Q: What does r2SCAN meta-GGA give for EuB2O4(01-15) surface in R-3?
A: The ionization potential is 1.88 eV.